Calculated properties

r²SCAN-D4//ωB97X-D3(BJ) gives the gas-phase dissociative ionization e⁻ + MgH(OMe) → Mg(OMe) + H⁺ + 2 e⁻ (remark: not checked against measurements) a thermochemical threshold energy at 0 K of 16.43 eV.
r²SCAN-D4//ωB97X-D3(BJ) predicts that the gas-phase dissociative electron attachment e⁻ + Rh(iPr-amd)(CO) → Rh(CO)⁻ + iPr-amd (iPr-amd: N,N'-diisopropylacetamidinato) (remark: not checked against measurements) has a thermochemical threshold energy at 0 K of 1.96 eV.